First-principles data

Calculations on BaGa₅ (P6/mmm, hexagonal) with r²SCAN yield a K_0 of 45 GPa.